Calculated properties

According to PBE+D3(BJ), the (110) surface of zinc-blende GaN (space group F-43m) (9.7 Å film) (remark: doubtful: it includes the strain energy of another functional's geometry) has a γ_surf of 2.06 J/m². At the DFT (PBEsol) level, the (001) surface of HfGe2 (space group Cmcm) (5.6 Å film) shows a γ_surf of 1.52 J/m². According to DFT (PBEsol), the rock-salt SrO(001) surface (space group No. 225) (15.6 Å slab) (remark: doubtful: it includes the strain energy of another functional's geometry) has a γ_surf of 0.60 J/m². According to r²SCAN+rVV10, the orthorhombic W2MoSi6(001) surface (space group No. 21) (6.6 Å slab) (remark: doubtful: it includes the strain energy of another functional's geometry) has a γ_surf of 2.44 J/m². According to DFT (PBE), the tetragonal CdZn2S3(100) surface (space group No. 119) (3.9 Å slab) has a γ_surf of 0.30 J/m². At the DFT (PBE) level, the orthorhombic ordered WGe0.5Si1.5(010) surface (space group No. 38) (6.9 Å slab) shows a γ_surf of 2.06 J/m². At the r2SCAN meta-GGA level, the anatase IrO2(110) surface (space group No. 141) (5.5 Å slab) shows a γ_surf of 1.71 J/m². At the PW91 level, the orthorhombic ordered Ge0.5Si0.5O2(100) surface (space group No. 65) (15.3 Å slab) (remark: doubtful: it includes the strain energy of another functional's geometry) shows a γ_surf of 1.05 J/m². At the EAM (force field) level, the orthorhombic Fe3CoPdNi(010) surface (space group No. 38) (7.3 Å slab) shows a γ_surf of 1.72 J/m². At the DFT (PBE) level, the (0001) surface of alpha-quartz GeO2 (space group P3121) (11.6 Å film) shows a γ_surf of 0.42 J/m². At the DFT (PBE) level, the tetragonal Ta2V(110) surface (space group No. 139) (4.5 Å slab) (remark: doubtful: it includes the strain energy of another functional's geometry) shows a γ_surf of 2.39 J/m². According to r2SCAN meta-GGA, the (11-20) surface of AlBSb2 (space group R3m) (6.0 Å film) has a γ_surf of 0.48 J/m².